Relaxed structures from a DFT study of interstitial H near the interface of amorphous Al2O3 on amorphous SiO2

They can include metastable forms and reference structures, such as a clean host or a free molecule. Learned potentials proposed many of the starting structures, and made any amorphous part.

A periodic cell (Al52HO148Si35, charge -1), relaxed in r2SCAN:
236
Lattice="11 0 0 0 11 0 0 0 24.3453" pbc="T T T"
Al 5.309 0.977 0.149
Al 2.371 8.374 0.059
Al 2.472 2.903 0.167
O 2.841 6.317 0.211
Si 7.103 7.408 0.24
O 1.031 1.925 0.36
Si 8.87 5.138 0.4
O 4.181 8.656 0.354
O 4.05 2.159 0.527
Al 5.961 4.813 0.58
O 2.397 10.257 0.595
Al 0.899 0.18 0.744
Al 10.495 2.788 0.822
O 9.39 1.531 1.12
O 7.614 4.334 1.114
O 6.038 6.537 1.161
O 8.063 8.3 1.244
Al 9.82 7.742 1.255
O 9.511 6.014 1.639
Al 3.84 9.944 1.64
O 5.106 0.165 1.744
O 1.836 7.969 1.704
O 2.596 3.701 1.785
Al 2.35 6.281 1.959
O 5.401 4.115 2.073
Al 4.134 2.962 2.204
O 10.895 3.519 2.37
Al 8.474 1.267 2.525
O 0.616 10.83 2.481
O 10.487 8.526 2.614
Al 7.366 9.094 2.823
O 7.468 10.835 2.759
Al 5.389 6.766 2.914
O 5.744 8.468 2.907
Al 1.238 9.152 2.901
Al 7.103 4.109 2.991
Al 10.29 5.119 2.988
O 1.138 5.514 2.959
O 7.054 2.267 3.073
Al 1.464 3.667 3.24
O 3.651 6.41 3.194
O 3.044 9.825 3.195
Al 5.897 0.857 3.262
O 4.405 1.989 3.633
O 8.743 4.332 3.671
Al 0.304 0.846 3.884
O 9.602 1.382 3.896
O 1.635 1.97 3.895
O 6.373 5.626 3.893
O 8.34 8.404 4.081
O 10.097 6.276 4.282
O 2.737 4.047 4.444
Al 10.16 7.998 4.354
O 0.955 8.511 4.535
Al 3.848 10.226 4.707
O 5.523 10.808 4.667
Al 2.983 5.737 4.844
Al 3.155 2.318 4.998
Al 9.417 2.478 5.285
O 10.875 3.458 5.29
Al 9.104 5.215 5.337
O 0.208 10.883 5.407
O 2.981 0.508 5.574
O 3.557 8.745 5.626
O 4.428 5.65 5.763
Al 6.21 5.941 5.751
Al 7.852 8.228 5.799
O 8.36 3.676 6.024
O 7.967 6.405 5.969
Al 1.863 8.255 5.995
O 7.938 10.069 6.086
Al 6.451 0.029 6.227
O 1.995 6.538 6.18
O 6.074 7.729 6.196
O 9.778 8.333 6.186
Al 9.634 10.541 6.386
Al 1.569 0.121 6.543
O 9.523 1.348 6.62
O 6.537 1.674 6.57
O 3.571 2.926 6.683
O 10.264 5.514 6.701
Al 0.047 4.009 6.943
O 6.125 4.596 7.005
Al 4.675 8.487 6.96
Al 7.12 3.162 7.125
Al 4.366 4.559 7.256
O 1.678 9.512 7.287
O 5.554 9.99 7.262
O 1.261 1.452 7.642
O 1.614 4.235 7.626
Al 9.815 6.93 7.608
O 9.983 10.617 8.126
Al 2.534 2.787 8.214
Al 1.901 5.878 8.23
Al 10.503 1.391 8.274
O 10.175 3.187 8.305
O 3.708 5.953 8.283
O 0.427 6.944 8.498
O 8.819 8.157 8.591
O 3.923 8.823 8.565
O 8.668 5.739 8.71
O 7.406 3.275 8.919
O 4.329 3.648 8.968
Al 5.629 9.652 9.02
Al 2.276 9.394 9.05
Al 8.869 9.799 9.198
Al 9 4.097 9.278
H 0.45 9.31 9.347
O 7.256 10.443 9.305
Al 7.729 7.038 9.416
O 6.207 7.959 9.643
O 5.014 0.171 9.754
Al 5.905 3.652 9.826
O 1.993 2.676 9.9
O 2.026 5.322 9.983
Al 0.365 7.844 10.036
O 2.407 10.845 10.04
O 10.819 1.085 10.131
Al 3.854 5.333 10.084
O 5.752 5.306 10.369
O 2.071 8.081 10.363
Al 6.639 0.681 10.533
Al 1.574 1.248 10.814
O 9.456 9.937 10.817
O 8.271 1.283 10.903
O 9.694 4.176 10.86
O 5.945 2.444 11.137
Al 3.988 10.796 11.132
Si 9.636 0.487 11.165
Al 1.652 4.011 11.177
O 4.105 6.775 11.228
O 7.827 6.826 11.156
Al 5.918 6.98 11.265
O 10.363 7.419 11.312
O 3.406 4.078 11.721
Si 3.03 7.901 11.689
O 3.779 9.268 11.894
O 5.838 10.916 11.966
O 3.087 0.947 12.121
O 0.978 2.405 12.153
Si 9.078 7.143 12.198
O 7.581 4.034 12.348
Si 9.171 4.33 12.375
O 0.974 5.011 12.476
Si 6.446 2.974 12.649
O 10.2 0.676 12.67
O 6.06 7.761 12.841
O 2.129 7.408 12.92
O 9.296 5.789 13.041
O 8.61 8.286 13.234
Si 10.825 2.057 13.267
Si 3.705 3.972 13.323
O 9.787 3.255 13.388
O 5.311 3.817 13.434
Si 6.115 0.246 13.521
O 6.891 1.684 13.532
Si 1.664 5.969 13.539
Si 3.255 1.068 13.743
Si 7.104 8.428 13.853
O 3.101 2.643 14.067
O 3.046 5.242 14.086
O 4.681 0.489 14.226
O 6.903 10.026 14.185
O 2.158 0.156 14.499
O 0.648 6.322 14.743
O 0.195 1.756 14.808
O 7.052 7.718 15.308
Si 1.045 0.626 15.573
O 0.173 10.391 16.105
Si 10.966 6.495 16.17
O 10.339 7.979 16.393
O 9.772 5.429 16.457
O 1.78 1.281 16.835
Si 6.848 7.826 16.892
Si 10.66 9.333 17.21
O 1.11 6.276 17.287
O 5.384 7.249 17.268
O 7.037 9.404 17.355
O 8.142 1.173 17.622
O 7.787 6.726 17.622
O 1.675 3.731 17.666
Si 8.835 5.516 17.782
O 3.188 8.303 17.918
O 8.192 4.006 17.989
O 9.413 9.94 18.025
Si 1.838 2.206 18.127
Si 7.942 10.571 18.089
Si 1.831 5.224 18.252
O 3.391 5.664 18.279
Si 4.19 7.085 18.304
O 0.703 9.001 18.387
Si 8.002 2.506 18.608
O 3.273 1.993 18.855
O 9.749 6.053 19.016
Si 2.18 8.982 18.972
O 0.722 1.717 19.222
O 6.513 2.277 19.246
O 2.616 10.492 19.249
O 7.286 10.759 19.575
O 1.105 5.207 19.715
Si 3.313 0.768 19.917
O 9.041 2.396 19.874
O 4.674 7.242 19.861
O 4.82 0.392 20.22
Si 6.325 0.938 20.165
Si 10.667 5.705 20.304
O 2.288 8.1 20.332
Si 0.781 1.372 20.821
O 9.714 4.665 21.088
Si 3.612 7.509 21.067
O 2.368 1.193 21.191
O 10.945 0.075 21.271
Si 9.565 3.097 21.254
O 10.986 6.788 21.426
O 0.059 2.572 21.622
O 6.61 1.317 21.677
O 3.315 6.184 21.928
O 4.265 8.618 22.044
O 9.91 8.942 22.126
O 8.542 2.802 22.465
Si 10.094 10.484 22.537
Si 0.004 7.849 22.631
O 8.656 0.19 22.734
Si 7.694 1.476 22.85
O 1.517 8.336 22.924
O 2.458 4.047 23.256
Si 3.389 5.35 23.31
Si 5.023 9.131 23.345
O 5.085 10.704 23.372
O 6.447 8.358 23.492
O 4.926 4.902 23.589
O 7.987 6.229 23.866
O 10.844 10.502 23.947
O 10.483 7.363 24.081
O 6.847 1.691 24.202
O 9.986 4.166 24.202

A periodic cell (Al52HO148Si35, charge -1), relaxed in r2SCAN:
236
Lattice="11 0 0 0 11 0 0 0 24.3453" pbc="T T T"
Al 2.384 8.455 0.049
Al 5.349 1.024 0.146
Al 2.484 2.934 0.158
O 2.88 6.352 0.228
Si 7.114 7.426 0.263
O 4.196 8.71 0.342
O 1.03 1.974 0.375
Si 8.885 5.166 0.439
O 4.056 2.173 0.511
Al 5.989 4.829 0.609
O 2.422 10.322 0.583
Al 0.913 0.229 0.761
Al 10.494 2.821 0.867
O 9.395 1.561 1.171
O 7.639 4.362 1.165
O 6.053 6.557 1.194
O 8.076 8.336 1.244
Al 9.833 7.783 1.253
Al 3.873 10 1.633
O 9.53 6.06 1.667
O 1.859 8.035 1.69
O 5.145 0.221 1.75
O 2.621 3.716 1.779
Al 2.369 6.353 1.963
O 5.419 4.11 2.085
Al 4.151 2.957 2.194
O 10.887 3.561 2.416
O 0.624 10.876 2.494
Al 8.489 1.289 2.583
O 10.512 8.553 2.618
Al 7.375 9.111 2.841
O 7.483 10.854 2.809
O 1.147 5.561 2.922
Al 5.402 6.815 2.941
O 5.736 8.521 2.877
Al 1.258 9.201 2.906
Al 7.114 4.133 3.031
Al 10.289 5.167 3.03
O 7.068 2.292 3.122
Al 1.494 3.723 3.204
O 3.658 6.469 3.225
O 3.05 9.905 3.172
Al 5.914 0.879 3.308
O 4.398 2.008 3.647
O 8.736 4.414 3.724
Al 0.316 0.889 3.911
O 1.636 2.031 3.889
O 6.334 5.63 3.923
O 9.607 1.401 3.951
O 8.337 8.327 4.046
O 2.735 4.112 4.442
O 10.178 6.275 4.383
Al 10.193 8.014 4.351
O 1.012 8.506 4.518
Al 3.826 10.301 4.691
O 5.512 10.831 4.709
Al 3.01 5.785 4.859
Al 3.13 2.364 4.995
Al 9.408 2.392 5.413
O 10.847 3.388 5.423
Al 9.147 5.204 5.418
O 0.246 10.904 5.413
O 2.968 0.557 5.593
O 3.538 8.807 5.578
Al 6.22 5.946 5.763
Al 7.91 8.213 5.792
O 4.405 5.723 5.865
O 7.984 6.381 6.034
O 6.1 7.755 6.021
Al 1.864 8.322 6.019
O 8.369 3.646 6.093
O 9.824 8.504 6.085
O 7.914 10.047 6.088
O 1.993 6.587 6.236
Al 6.444 0 6.295
Al 9.656 10.385 6.411
Al 1.565 0.16 6.568
O 6.538 1.658 6.593
O 9.505 1.216 6.699
O 3.508 2.971 6.667
O 10.3 5.485 6.824
Al 4.752 8.514 6.817
O 6.099 4.591 7.033
Al 10.996 3.913 7.071
Al 7.088 3.15 7.164
Al 4.339 4.534 7.303
O 1.635 9.547 7.345
O 5.599 9.942 7.361
O 1.226 1.467 7.674
O 1.557 4.221 7.73
Al 1.863 5.93 8.018
Al 9.888 6.729 7.956
O 9.98 10.463 8.191
Al 10.469 1.264 8.31
Al 2.534 2.776 8.257
O 3.885 8.604 8.334
O 10.108 3.062 8.389
O 3.585 5.807 8.417
O 8.753 8.01 8.531
O 0.512 6.944 8.66
O 8.708 5.585 8.857
O 7.319 3.232 8.972
O 4.245 3.501 8.951
Al 2.469 9.399 8.983
Al 5.499 9.456 9.163
Al 8.86 9.613 9.255
Al 8.946 3.918 9.405
Al 7.675 6.9 9.398
O 6.125 7.702 9.521
O 7.205 10.126 9.517
O 5.123 0.377 9.551
Al 5.778 3.575 9.844
O 2.461 10.961 9.825
O 1.9 2.69 9.939
O 10.831 0.975 10.153
Al 3.708 5.328 10.216
O 1.788 5.41 10.187
O 1.937 8.36 10.333
Al 6.671 0.613 10.445
O 5.58 5.203 10.449
Al 0.854 6.937 10.568
O 4.234 9.234 10.747
Al 1.544 1.19 10.778
O 8.301 1.208 10.773
O 9.521 9.825 10.838
O 9.75 4.033 10.941
Al 4.079 10.973 10.888
O 10.254 7.214 11.127
Si 9.63 0.378 11.158
O 5.904 2.433 11.178
Al 1.491 3.89 11.248
O 7.731 6.725 11.151
O 4.01 6.823 11.243
Al 5.833 6.93 11.215
Si 3.112 8.173 11.57
O 3.297 4.074 11.685
O 5.771 10.978 11.9
O 3.032 0.787 12.068
Si 9.03 7.051 12.127
O 0.925 2.261 12.19
O 7.58 4.01 12.337
O 1.771 7.121 12.311
Si 9.177 4.261 12.437
Si 6.404 2.999 12.648
O 0.806 4.775 12.618
O 10.075 0.61 12.696
O 5.989 7.815 12.755
H 3.137 8.962 12.812
O 9.274 5.745 13.051
O 8.578 8.231 13.135
Si 10.747 1.959 13.301
Si 3.663 4.002 13.279
O 5.269 3.891 13.395
Si 1.554 5.934 13.42
Si 6.084 0.264 13.457
O 6.834 1.711 13.542
O 9.717 3.164 13.465
Si 3.228 1.034 13.684
Si 7.077 8.437 13.752
O 3.093 2.627 13.961
O 2.985 5.306 13.98
O 6.917 10.044 14.061
O 4.648 0.455 14.178
O 2.143 0.155 14.485
O 0.668 6.49 14.652
O 0.136 1.674 14.838
O 7.007 7.753 15.223
Si 1.066 0.615 15.599
Si 0.008 6.54 16.109
O 0.265 10.365 16.185
O 9.841 5.44 16.389
O 10.347 7.994 16.413
O 1.825 1.339 16.806
Si 6.877 7.853 16.816
O 1.187 6.295 17.181
O 5.419 7.308 17.259
Si 10.694 9.319 17.266
O 7.11 9.427 17.276
O 7.821 6.726 17.498
O 8.197 1.187 17.587
O 1.714 3.772 17.663
Si 8.881 5.535 17.702
O 8.244 4.022 17.924
O 3.227 8.352 17.937
Si 1.871 2.245 18.115
O 9.454 9.955 18.064
Si 7.982 10.589 18.057
Si 1.873 5.279 18.21
O 3.434 5.712 18.257
Si 4.234 7.132 18.303
O 0.719 8.948 18.447
Si 8.044 2.529 18.562
O 3.305 2.02 18.838
O 9.77 6.102 18.945
Si 2.208 9.002 19.003
O 0.752 1.749 19.204
O 6.548 2.298 19.187
O 2.605 10.528 19.258
O 7.287 10.773 19.523
O 1.129 5.312 19.662
O 9.072 2.434 19.836
Si 3.333 0.802 19.907
O 4.723 7.266 19.86
Si 6.348 0.967 20.118
O 4.841 0.422 20.193
Si 10.68 5.78 20.249
O 2.342 8.124 20.356
Si 0.808 1.421 20.809
O 9.741 4.72 21.02
Si 3.671 7.536 21.076
O 2.397 1.25 21.18
Si 9.589 3.155 21.21
O 10.981 0.128 21.283
O 10.973 6.859 21.386
O 6.651 1.351 21.625
O 0.083 2.634 21.587
O 3.378 6.222 21.949
O 4.308 8.67 22.034
O 9.919 9.004 22.132
O 8.557 2.875 22.415
Si 10.118 10.543 22.547
Si 0.002 7.891 22.622
O 8.693 0.272 22.736
Si 7.714 1.549 22.811
O 1.518 8.367 22.925
O 2.485 4.089 23.256
Si 3.427 5.384 23.333
Si 5.063 9.167 23.345
O 5.158 10.738 23.376
O 6.464 8.36 23.497
O 4.959 4.921 23.613
O 7.992 6.239 23.896
O 10.863 10.545 23.96
O 10.473 7.394 24.066
O 6.857 1.782 24.155
O 9.991 4.189 24.232

A periodic cell (Al52HO148Si35, charge -1), relaxed in r2SCAN:
236
Lattice="11 0 0 0 11 0 0 0 24.3453" pbc="T T T"
Al 5.37 1.04 0.137
Al 2.468 2.915 0.118
Al 2.353 8.497 0.053
O 2.846 6.383 0.223
O 0.985 1.984 0.317
Si 7.11 7.482 0.286
O 4.156 8.784 0.336
Si 8.848 5.205 0.437
O 4.064 2.183 0.479
O 2.34 10.377 0.541
Al 5.939 4.881 0.61
Al 0.805 0.248 0.729
Al 10.464 2.847 0.827
O 7.591 4.396 1.138
O 9.411 1.549 1.175
O 6.037 6.604 1.197
Al 9.843 7.791 1.288
O 8.088 8.365 1.282
Al 3.779 10.111 1.58
O 5.136 0.228 1.737
O 2.59 3.679 1.734
O 9.491 6.078 1.674
O 1.861 8.092 1.711
Al 2.35 6.405 1.952
O 5.379 4.138 2.076
Al 4.129 2.963 2.176
O 10.867 3.579 2.382
O 0.563 10.895 2.478
Al 8.459 1.329 2.572
O 10.521 8.539 2.659
O 7.47 10.884 2.828
O 1.139 5.572 2.886
Al 5.398 6.836 2.944
Al 7.41 9.14 2.88
Al 1.234 9.238 2.945
Al 7.079 4.148 3.02
Al 10.273 5.178 3.012
O 5.804 8.509 2.979
O 7.025 2.312 3.096
O 3.017 9.991 3.141
Al 1.484 3.739 3.153
O 3.657 6.489 3.19
Al 5.897 0.879 3.315
O 4.37 1.986 3.617
O 8.709 4.427 3.687
Al 0.253 0.924 3.878
O 9.559 1.466 3.948
O 1.575 2.065 3.888
O 6.29 5.626 3.927
O 8.397 8.457 4.133
O 2.796 4.105 4.338
O 10.146 6.287 4.354
Al 10.218 8.019 4.412
O 0.976 8.626 4.6
Al 3.804 10.343 4.67
Al 3.023 5.775 4.795
O 5.499 10.866 4.763
Al 3.098 2.378 4.955
Al 9.409 2.433 5.428
O 10.818 3.46 5.442
Al 9.113 5.187 5.385
O 0.128 10.989 5.412
O 3.565 8.812 5.454
O 2.918 0.593 5.557
Al 6.197 5.926 5.762
Al 7.854 8.206 5.826
O 4.359 5.793 5.918
O 8.286 3.625 6.039
O 7.949 6.383 5.972
O 1.901 6.55 5.982
O 6.076 7.731 6.141
Al 1.946 8.347 6.076
O 9.786 8.377 6.231
O 7.84 10.01 6.248
Al 6.315 10.93 6.418
Al 1.492 0.271 6.532
Al 9.597 10.473 6.452
O 3.449 3.014 6.618
O 9.409 1.285 6.742
O 6.443 1.568 6.822
O 10.217 5.545 6.778
Al 4.568 8.298 6.801
O 6.093 4.533 6.938
Al 0.034 4.062 7.071
Al 7.081 3.1 7.199
Al 4.382 4.449 7.313
O 1.585 9.704 7.285
O 5.269 9.829 7.427
O 1.195 1.606 7.632
O 1.593 4.415 7.717
Al 9.861 6.983 7.681
Al 2.086 6.173 7.795
O 3.062 7.921 7.765
Al 2.503 2.897 8.226
O 10.088 10.549 8.171
Al 10.46 1.395 8.305
O 10.118 3.194 8.369
O 3.666 5.641 8.492
O 0.517 7.034 8.472
O 8.764 8.157 8.576
O 8.699 5.742 8.813
O 4.378 3.328 8.879
Al 2.37 9.266 8.883
O 7.339 3.355 8.991
Al 5.716 9.654 9.153
Al 8.919 9.776 9.212
O 7.307 10.455 9.222
Al 8.96 4.082 9.377
Al 7.726 7.042 9.442
H 3.999 9.229 9.521
O 6.152 7.917 9.64
O 2.268 10.864 9.778
O 5.122 0.192 9.927
O 1.91 2.822 9.911
Al 5.796 3.591 9.895
O 10.842 1.095 10.126
Al 3.697 5.4 10.287
O 1.775 5.537 10.307
Al 0.678 6.924 10.253
O 1.883 8.255 10.385
Al 6.761 0.693 10.549
O 5.571 5.244 10.508
Al 1.542 1.304 10.716
O 8.383 1.402 10.698
O 9.483 9.961 10.825
Al 3.723 10.698 10.822
O 9.771 4.204 10.933
Si 9.645 0.516 11.14
O 5.964 2.388 11.222
O 7.758 6.811 11.181
O 4.019 6.953 11.194
O 10.309 7.311 11.198
Al 1.499 4 11.295
Al 5.865 6.966 11.313
O 3.334 4.154 11.708
Si 2.916 8.045 11.701
O 2.998 0.952 11.88
O 3.623 9.42 11.998
O 6.566 10.691 11.959
O 0.926 2.404 12.15
Si 9.053 7.139 12.178
O 7.612 4.01 12.354
Si 9.192 4.342 12.442
O 10.109 0.72 12.676
Si 6.482 2.951 12.704
O 0.911 4.949 12.676
O 2.04 7.375 12.867
O 6.019 7.729 12.903
O 9.274 5.817 13.079
O 8.579 8.301 13.195
Si 10.797 2.056 13.291
Si 3.726 3.975 13.299
Si 6.297 0.172 13.443
O 5.327 3.843 13.414
Si 3.279 1.018 13.5
O 9.788 3.275 13.476
O 6.942 1.686 13.61
Si 1.679 5.964 13.624
O 4.733 0.438 13.8
O 3.136 2.585 13.907
Si 7.093 8.405 13.899
O 3.09 5.239 14.096
O 2.219 0.136 14.349
O 6.842 9.967 14.367
O 0.254 1.722 14.796
O 0.753 6.383 14.862
O 7.124 7.647 15.342
Si 1.175 0.606 15.497
O 0.31 10.392 16.094
Si 0.034 6.512 16.275
O 9.82 5.459 16.497
O 10.43 8.001 16.486
O 1.985 1.288 16.705
Si 6.896 7.789 16.925
Si 10.744 9.394 17.233
O 5.437 7.174 17.291
O 1.144 6.221 17.404
O 7.08 9.369 17.393
O 8.156 1.173 17.59
O 1.626 3.65 17.73
O 7.853 6.733 17.697
Si 8.887 5.51 17.826
O 3.15 8.093 17.844
O 8.23 4.004 17.965
O 9.467 9.996 17.997
Si 1.883 2.104 18.074
Si 7.972 10.577 18.084
Si 1.865 5.131 18.327
O 3.447 5.52 18.312
Si 4.22 6.962 18.299
O 0.783 9.131 18.431
Si 8.037 2.507 18.576
O 3.281 1.97 18.889
Si 2.292 8.949 18.897
O 0.752 1.416 19.049
O 2.985 10.387 18.993
O 9.8 5.981 19.088
O 6.542 2.304 19.201
O 7.321 10.796 19.573
O 9.084 2.39 19.837
O 1.163 5.144 19.798
Si 3.391 0.671 19.856
O 4.681 7.211 19.851
Si 6.386 0.999 20.17
O 4.885 0.475 20.331
O 2.346 8.178 20.325
Si 10.718 5.635 20.379
Si 0.769 1.198 20.677
O 2.314 0.852 21.076
Si 3.65 7.551 21.066
O 10.733 0.106 21.241
Si 9.714 3.006 21.213
O 9.761 4.593 21.169
O 0.275 2.574 21.353
O 0.048 6.719 21.498
O 6.747 1.477 21.64
O 3.321 6.25 21.947
O 4.335 8.665 22.017
O 9.925 8.875 22.11
O 8.907 2.518 22.52
Si 9.998 10.421 22.532
Si 0.043 7.832 22.654
O 8.494 10.962 22.792
Si 7.778 1.407 22.864
O 1.538 8.387 22.905
O 2.467 4.102 23.245
Si 3.388 5.412 23.326
Si 5.043 9.208 23.337
O 5.132 10.782 23.342
O 6.452 8.428 23.541
O 4.928 4.971 23.605
O 7.992 6.31 23.9
O 10.79 10.524 23.916
O 10.549 7.403 24.133
O 6.917 1.735 24.187
O 9.944 4.227 24.221

A periodic cell (Al52HO148Si35, charge -1), relaxed in r2SCAN:
236
Lattice="11 0 0 0 11 0 0 0 24.3453" pbc="T T T"
Al 5.346 1.044 0.142
Al 2.452 2.929 0.13
Al 2.341 8.477 0.054
O 2.827 6.386 0.231
O 0.974 1.99 0.307
Si 7.085 7.495 0.286
O 4.143 8.775 0.339
Si 8.823 5.215 0.434
O 4.054 2.204 0.487
O 2.333 10.366 0.534
Al 5.915 4.901 0.618
Al 0.803 0.247 0.694
Al 10.444 2.853 0.8
O 9.383 1.558 1.133
O 7.565 4.407 1.138
O 6.012 6.622 1.201
Al 9.813 7.8 1.29
O 8.059 8.376 1.286
Al 3.763 10.099 1.585
O 5.104 0.232 1.741
O 2.57 3.698 1.747
O 9.467 6.084 1.671
O 1.826 8.083 1.708
Al 2.327 6.401 1.964
O 5.352 4.17 2.088
Al 4.111 2.985 2.183
O 10.85 3.591 2.352
O 0.548 10.899 2.438
Al 8.419 1.348 2.525
O 10.476 8.571 2.655
O 7.439 10.902 2.819
O 1.117 5.576 2.909
Al 1.199 9.242 2.925
Al 7.378 9.156 2.883
Al 7.057 4.169 3.024
Al 10.257 5.185 3.007
Al 5.377 6.843 2.955
O 5.77 8.523 2.99
O 6.993 2.33 3.079
O 2.998 9.966 3.146
Al 1.449 3.738 3.168
O 3.635 6.49 3.202
Al 5.868 0.895 3.312
O 4.352 2.005 3.619
O 8.702 4.417 3.683
Al 0.215 0.942 3.817
O 9.537 1.522 3.879
O 1.556 2.055 3.865
O 6.29 5.651 3.935
O 8.353 8.489 4.149
O 10.097 6.325 4.32
O 2.743 4.098 4.369
Al 10.175 8.054 4.416
O 0.955 8.617 4.572
Al 3.779 10.333 4.672
Al 3.008 5.767 4.806
O 5.464 10.886 4.766
Al 3.081 2.373 4.956
O 0.053 0.018 5.342
Al 9.402 2.539 5.324
O 10.84 3.53 5.376
Al 9.079 5.253 5.371
O 2.877 0.589 5.534
O 3.56 8.84 5.529
Al 6.168 5.943 5.797
O 4.363 5.692 5.88
Al 7.816 8.233 5.851
O 8.284 3.694 6.017
O 7.907 6.422 5.963
O 1.956 6.596 6.032
Al 1.911 8.379 6.05
O 9.751 8.375 6.236
O 7.801 10.053 6.223
O 6.01 7.732 6.258
Al 9.52 10.602 6.402
Al 6.283 10.972 6.404
Al 1.422 0.275 6.466
O 3.487 2.966 6.636
O 9.376 1.408 6.654
O 10.215 5.588 6.739
O 6.423 1.603 6.825
Al 4.508 8.373 6.943
Al 0.062 4.121 7.017
O 6.118 4.55 6.993
Al 7.12 3.116 7.186
O 1.433 9.7 7.17
Al 4.397 4.439 7.308
O 5.325 9.866 7.497
O 1.177 1.609 7.588
O 1.639 4.422 7.673
Al 9.898 7.011 7.677
Al 2.135 6.2 7.842
O 3.011 8.067 7.948
O 10.023 10.703 8.09
Al 2.48 2.879 8.188
Al 10.443 1.464 8.26
O 10.162 3.251 8.339
O 3.745 5.703 8.449
O 0.547 6.931 8.493
O 8.805 8.16 8.601
O 8.708 5.739 8.794
O 4.373 3.398 8.941
Al 1.728 9.229 8.93
O 7.4 3.307 8.984
Al 6.024 9.616 9.111
H 0.166 9.146 9.347
Al 9.214 9.724 9.277
O 7.526 10.457 9.276
Al 8.992 4.097 9.364
Al 7.757 7.035 9.439
O 6.168 7.902 9.629
O 2.319 10.764 9.771
O 1.944 2.76 9.885
Al 5.864 3.546 9.889
O 5.184 10.934 9.948
O 10.85 1.086 10.12
Al 3.784 5.306 10.228
O 1.847 5.466 10.256
Al 0.719 6.858 10.288
O 5.671 5.196 10.496
O 1.961 8.127 10.488
Al 6.852 0.612 10.594
Al 1.555 1.257 10.698
O 8.411 1.426 10.834
Al 3.739 10.657 10.842
O 9.795 4.202 10.921
O 9.509 9.976 10.953
Si 9.685 0.533 11.206
O 5.974 2.295 11.197
O 4.093 6.819 11.228
O 7.793 6.817 11.178
O 10.351 7.257 11.24
Al 1.571 3.973 11.28
Al 5.916 6.893 11.349
O 3.389 4.083 11.702
Si 3.017 7.936 11.73
O 2.995 0.871 11.89
O 3.791 9.302 11.888
O 6.633 10.615 11.993
O 0.987 2.409 12.139
Si 9.083 7.109 12.199
O 7.641 3.923 12.325
Si 9.207 4.306 12.427
O 0.981 4.981 12.632
O 10.217 0.723 12.723
Si 6.511 2.868 12.685
O 6.064 7.645 12.945
O 2.205 7.356 12.992
O 9.254 5.771 13.086
O 8.614 8.258 13.233
Si 10.879 2.079 13.307
Si 3.771 3.906 13.292
O 5.372 3.777 13.396
Si 6.325 0.096 13.464
Si 3.301 0.95 13.512
O 9.845 3.275 13.471
O 6.946 1.621 13.625
Si 1.752 5.926 13.651
O 4.746 0.338 13.781
O 3.19 2.514 13.905
Si 7.129 8.342 13.937
O 3.13 5.143 14.122
O 2.232 0.085 14.365
O 6.856 9.902 14.406
O 0.353 1.777 14.813
O 0.793 6.304 14.88
O 7.166 7.593 15.383
Si 1.201 0.6 15.51
O 0.275 10.421 16.085
Si 0.062 6.483 16.283
O 9.831 5.451 16.51
O 10.485 7.987 16.464
O 2.034 1.242 16.725
Si 6.914 7.751 16.96
Si 10.755 9.388 17.216
O 5.454 7.129 17.312
O 1.151 6.193 17.434
O 7.078 9.334 17.424
O 8.175 1.136 17.605
O 1.641 3.618 17.736
O 7.871 6.705 17.745
Si 8.907 5.479 17.846
O 3.16 8.053 17.835
O 8.255 3.97 17.97
O 9.469 9.945 18.001
Si 1.904 2.074 18.084
Si 7.981 10.542 18.104
Si 1.877 5.097 18.347
O 3.459 5.485 18.331
Si 4.229 6.929 18.311
O 0.817 9.156 18.4
Si 8.053 2.475 18.585
O 3.288 1.948 18.922
Si 2.315 8.934 18.878
O 0.758 1.382 19.038
O 3.049 10.353 18.975
O 9.823 5.935 19.109
O 6.553 2.277 19.201
O 7.331 10.773 19.594
O 1.181 5.102 19.821
Si 3.406 0.633 19.867
O 9.092 2.36 19.853
O 4.676 7.199 19.863
Si 6.398 0.983 20.185
O 2.337 8.169 20.311
O 4.896 0.464 20.362
Si 10.736 5.592 20.403
Si 0.765 1.15 20.663
O 2.301 0.772 21.067
Si 3.636 7.55 21.068
O 10.696 0.076 21.201
Si 9.733 2.963 21.23
O 9.783 4.55 21.194
O 0.294 2.527 21.354
O 0.054 6.684 21.518
O 6.762 1.483 21.648
O 3.302 6.254 21.953
O 4.314 8.671 22.016
O 9.918 8.848 22.094
O 8.939 2.465 22.543
Si 9.98 10.397 22.507
Si 0.035 7.815 22.657
O 8.472 10.92 22.788
Si 7.782 1.379 22.88
O 1.529 8.374 22.904
O 2.446 4.109 23.252
Si 3.369 5.416 23.331
Si 5.02 9.214 23.337
O 5.097 10.789 23.346
O 6.434 8.442 23.538
O 4.91 4.978 23.609
O 7.965 6.322 23.902
O 10.792 10.531 23.875
O 10.53 7.412 24.139
O 6.909 1.706 24.197
O 9.914 4.239 24.207
